- Gd5YN6 in C2/m: DFT (r2SCAN) states at the Fermi level 0.022 per eV per atom
- Sr2Au5Si3 in Ibam: DFT (r2SCAN) states at the Fermi level 0.34 per eV per atom
- TiW5Cr6 in Immm: DFT (r2SCAN) states at the Fermi level 0.40 per eV per atom
- Cu4Ag in Pmmn: DFT (r2SCAN) states at the Fermi level 0.27 per eV per atom
- Mg3Ir2Cu in Cmmm: DFT (r2SCAN) states at the Fermi level 0.22 per eV per atom
- Pt6InGe in P4/mmm: DFT (r2SCAN) states at the Fermi level 0.50 per eV per atom
- Y3Rh7Ge4 in C2/m: DFT (r2SCAN) states at the Fermi level 0.40 per eV per atom
- K2Ag2TeSe4 in C2/m: r2SCAN+rVV10 states at the Fermi level 0.099 per eV per atom
- BaLa5S8 in I-4: DFT (r2SCAN) states at the Fermi level 0.64 per eV per atom
- Ba3Ag4Al4 in I-43m: DFT (r2SCAN) states at the Fermi level 0.99 per eV per atom
- La6CSe3S2 in C2/m: r2SCAN+rVV10 states at the Fermi level 0.40 per eV per atom
- Na3Ag4F8 in C2/m: DFT (r2SCAN) states at the Fermi level 0.51 per eV per atom
- NbRuPtGa in I-4m2: DFT (r2SCAN) states at the Fermi level 0.17 per eV per atom
- Sr2Ni3CuSb4 in P-4m2: DFT (r2SCAN) states at the Fermi level 0.46 per eV per atom
- LaNi4Zn in Cmmm: DFT (r2SCAN) states at the Fermi level 0.64 per eV per atom
- La2Ni4SnP3 in P-4m2: DFT (r2SCAN) states at the Fermi level 0.58 per eV per atom
- ScNi2Al5 in Immm: DFT (r2SCAN) states at the Fermi level 0.29 per eV per atom
- Mg2Ag5Zn5 in C2/m: DFT (r2SCAN) states at the Fermi level 0.23 per eV per atom
- CrNpOS2 in C2/m: DFT (r2SCAN) states at the Fermi level 0.030 per eV per atom
- PdBi2 in Fm-3m: r2SCAN+rVV10 states at the Fermi level 0.34 per eV per atom
- NbMo2Te6 in C2/m: r2SCAN+rVV10 states at the Fermi level 0.058 per eV per atom
- Sr5Rh2Ag in I4/mcm: DFT (r2SCAN) states at the Fermi level 0.66 per eV per atom
- Ti5Mn4Sn in P4/mmm: DFT (r2SCAN) states at the Fermi level 0.93 per eV per atom
- Ca2Pt6AsP in Pmmn: DFT (r2SCAN) states at the Fermi level 0.34 per eV per atom